When the (100) facet of Mn-Au-Ag compound MnAu<sub>2</sub>Ag (space group I-4m2) (thickness t = 6.0 Å) is calculated with r2SCAN, the ⟨d<sub>NN</sub>⟩ is 2.811 Å, the vertical distance between the film's topmost and bottommost nuclei is 4.067 Å and the shortest nearest-neighbor distance is 2.775 Å.

When W substituting for Ta in D022 TaAl3 (space group I4/mmm) (1 in 9) is calculated with r2SCAN, the lattice parameter a is 3.831 Å, the unit-cell parameter c is 8.474 Å, the mean dopant-site bond length (CN = 12) is 2.801 Å and the ΔV/V (per-atom volumes) is -0.630 %.

We ran PBEsol on PbBrI (space group Pnma) and found that its V/N is 32.8 Å3/atom.

When the (100) surface of SrSeO3 (space group P21/m) (8.4 Å film) is calculated with HSE06, the conduction band minimum below the vacuum level is 0.76 eV.